Calculated properties

Task: estimate the drift-diffusion with HSE06 capture coefficients and PBE+U band edges corrected to HSE06 result for a 700 nm Ga14In22N36 layer (doping level 1E17/cm³) containing Cd impurities.
Answer: solar cell efficiency η 24.0 %